Q: What does DFT-r2SCAN give for LaPdAs (P6_3/mmc)?
A: The rms displacement along one axis at 298 K (La) is 0.087 Å, the rms displacement along one axis at 298 K (Pd) is 0.100 Å and the rms displacement along one axis at 298 K (As) is 0.095 Å.

Q: What does DFT-r2SCAN give for SrAu5 (P6/mmm)?
A: The rms displacement along one axis at 298 K (Sr) is 0.133 Å and the rms displacement along one axis at 298 K (Au) is 0.108 Å.

Task: estimate the DFT-r2SCAN result for Ba4InNbO8 (Cmmm).
Answer: rms displacement along one axis at 298 K (Ba) 0.086 Å, rms displacement along one axis at 298 K (In) 0.063 Å, rms displacement along one axis at 298 K (Nb) 0.062 Å and rms displacement along one axis at 298 K (O) 0.102 Å

Q: What does DFT-r2SCAN give for CaSeO4 (I41/a)?
A: The rms displacement along one axis at 298 K (Ca) is 0.088 Å, the rms displacement along one axis at 298 K (Se) is 0.070 Å and the rms displacement along one axis at 298 K (O) is 0.093 Å.